Calculated properties

HSE06+D3(BJ) gives C26H18Se2 (P-1) (at 0.5 GPa) a lowest optical phonon at the zone centre (negative if imaginary) of 32.85 cm⁻¹.
HSE06+D3(BJ) predicts that C10H4Bi2S2 (#14) (biaxially strained by +2% in the (001) plane, cell otherwise fixed) (remark: doubtful) has a calculated smallest direct gap of 0.752 eV.
r²SCAN gives GaAl3P2As2 (Amm2) (-0.8% biaxial strain in the (010) plane) an energy relative to the unstrained cell of 1.528 meV/atom and a mean in-plane stress, positive in tension of -1.424 GPa.
r²SCAN predicts that Ba3MnSb2O6 (#164) (3 GPa) has a density of states within about 0.4 eV of the Fermi level of 0.174 states/eV per atom, a spin polarisation near the Fermi level of 25.28 % and a largest spin moment on one atom of 4.341 μB.